{"formula": "baddeleyite-type HfO2", "case": "(Li_i + S_O) complex", "xc": "hybrid DFT (HSE06)", "remark": "S_O–Li_i(+5) may not be converged; a level of S_O–Li_i may be missing", "metastable (6+/5+) level relative to the valence band maximum [eV]": 0.20, "metastable (6+/5+) level's depth below the conduction band minimum [eV]": 5.48, "metastable (5+/4+) level relative to the valence band maximum [eV]": 1.95, "metastable (5+/4+) level's depth below the conduction band minimum [eV]": 3.74}